DFT results

Crystal, Symmetry, Case, Functional, Formation energy [eV]
Y2IrNi, Fm-3m, "neutral Ni vacancy, 32-atom cell, from the pure elements", r2SCAN+rVV10, 0.10